First-principles data

[HSE06//r²SCAN+rVV10] silicon (100) surface, initially bare with p(2×2) buckled dimers, after adsorption of 6.8 × 10¹⁴ HBr molecules/cm², removal of one surface atom as SiBr2(g), 1.18 nm² cell (remark: not checked against measurements; a rebuilt layer, which a real surface needn't reach; an upper bound): lowest removal energy found among the sites, with any ligands supplied by the surface = 1.18 eV